[r2SCAN+rVV10] bare W(110) surface, WF6 adsorbed, 1.13 nm² cell (remark: a lower, reacted state exists): shortest F–W distance between the molecule and the surface (F in the molecule, W in the surface) = 2.09 Å, shortest W–W distance between the molecule and the surface = 2.84 Å, largest W-F bond stretch on adsorption = 12 %, net molecular charge in the adsorbed state (Bader partitioning) = -1.28 e